At the r²SCAN+rVV10 level, the reaction C2H4(g) → C2H4* (addition to dangling bonds; one C atom bonds to each site) at two neighbouring rebonded atoms at a step's foot (bare Si and bare Si) on clean stepped Si(001)-2×1 with rebonded SB steps (4.73 nm² cell) (remark: a structure isn't fully relaxed; the steps were kept buckled, though a level form with spins is lower in some methods) shows a zero-point correction to the reaction energy (from the separated reactants to the product) of 0.11 eV. According to r²SCAN+rVV10, the reaction Cl* + H* → HCl(g) (recombinative desorption) at the two atoms of one dimer (Si-Cl and Si-H) on otherwise clean Ge(001)-(2×1) with a Si top layer (2.56 nm² cell) has a zero-point correction to the reaction energy (to the separated products) of -0.08 eV.